DFT results

With DFT (PBEsol), we obtain for Z-phase CrTaN (-0.5% biaxial strain in the (100) plane) (remark: without LO-TO splitting) a maximum zone-center phonon frequency (no LO-TO splitting) of 601 cm-1.
Calculations on rhombohedral ordered InP0.2Sb0.8 in R3m, #160 (+3% biaxial strain in the (0001) plane, other dimensions held) with MACE-MPA-0 (machine-learned potential) (remark: without LO-TO splitting) yield a maximum zone-center phonon frequency (no LO-TO splitting) of 264 cm-1.